Computed values

| Compound | Symmetry | Case | Functional | Remark | Specific surface energy [J/m2] | experiment |
|---|---|---|---|---|---|---|
| orthorhombic ZnNi2La2(100) slab | Immm, No. 71 | 6.5 Å film | DFT (PBEsol) | - | 1.13 | - |
| MgLa2Pt2Al3 | Cm | (010) surface, 8.7 Å film | HSE06 hybrid DFT | doubtful: it includes the strain energy of another functional's geometry | 1.32 | - |
| monoclinic SrSb2(010) slab | P21/m, No. 11 | 13.0 Å film | WC | doubtful: it includes the strain energy of another functional's geometry | 0.57 | - |
| MgLa2 | P4/mmm | (110) surface, 5.3 Å film | HSEsol | doubtful: it includes the strain energy of another functional's geometry | 0.83 | - |
| orthorhombic AlIn2Sb3(001) slab | Pmmn, No. 59 | 10.5 Å film | DFT (PBEsol) | - | 0.39 | - |
| PbO2 | Pnma | (001) surface, 5.6 Å film | AM05 | doubtful: it includes the strain energy of another functional's geometry | 1.28 | - |
| monoclinic LaK3F6(010) slab | C2/m, No. 12 | 13.3 Å film | N12 | doubtful: it includes the strain energy of another functional's geometry | 0.21 | - |
| cubic Al3Zr(111) slab | - | 9.4 Å film | r2SCAN meta-GGA | - | 1.15 | - |
| rhombohedral InScTe2(10-10) slab | R-3m, No. 166 | 10.8 Å film | PET-MAD-S 1.6 (machine-learned potential) | - | 0.65 | - |
| monoclinic In3Mg8(110) slab | C2/m, No. 12 | 8.1 Å film | DFT-LDA | doubtful: it includes the strain energy of another functional's geometry | 0.91 | - |
| cubic AlMn2Ti(110) slab | Fm-3m, No. 225 | 4.2 Å film | DFT-LDA | doubtful: it includes the strain energy of another functional's geometry | 2.54 | - |
| PtIn2 | Fm-3m | (311) surface, 9.6 Å film | DFT (PBEsol) | - | 1.25 | - |
| tetragonal Co4RuSi5(110) slab | P4/mmm, No. 123 | 8.0 Å film | PET-OMat-S (machine-learned potential) | - | 0.87 | - |
| CuCd2GaS4 | Cm | (010) surface, 9.7 Å film | r2SCAN+D3(BJ)-ATM | - | 0.47 | - |
| hexagonal Zr2N2Te(11-20) slab | P63/mmc, No. 194 | 7.3 Å film | DFT-LDA | doubtful: it includes the strain energy of another functional's geometry | 1.41 | - |
| Ru | Fm-3m | (110) surface, 12.0 Å film | r2SCAN meta-GGA | - | 2.93 | - |
| rhombohedral Cu2Ni2Ru(11-20) slab | R-3m, No. 166 | 6.4 Å film | r2SCAN meta-GGA | doubtful: it includes the strain energy of another functional's geometry | 2.24 | - |
| tetragonal RuWTa4(110) slab | P4/mmm, No. 123 | 6.8 Å film | r2SCAN+SOC | doubtful: it includes the strain energy of another functional's geometry | 3.03 | - |
| orthorhombic Au2BaGeTe4(010) slab | I222, No. 23 | 4.0 Å film | r2SCAN meta-GGA | - | 0.19 | - |
| monoclinic GaNi8Pt2(001) slab | C2/m, No. 12 | 10.9 Å film | PET-OMat-S (machine-learned potential) | - | 2.33 | - |
| Se | Pm-3m | (111) surface, 16.1 Å film | vdW-DF3-opt1 | - | 0.65 | Se (P3121): mean surface energy = 0.291 J/m² (sessile drop) |
| WInO4 | P21/c | (010) surface, 7.2 Å film | r2SCAN+rVV10 | - | 1.27 | - |
| tetragonal RuO2(100) slab | P42/mnm, No. 136 | 4.5 Å film | DFT-LDA | doubtful: it includes the strain energy of another functional's geometry | 2.05 | - |
| tetragonal SnPb3Se3Te(110) slab | P4mm, No. 99 | 9.4 Å film | WC | doubtful: it includes the strain energy of another functional's geometry | 0.32 | - |